DFT results

| compound | space group | theory | colour parameter L* | CIE 1976 a* coordinate | b* (CIELAB color) | C* value in CIELAB color space |
|---|---|---|---|---|---|---|
| Ti3PO | Cmcm | r2SCAN | 80 | -1 | 5 | 6 |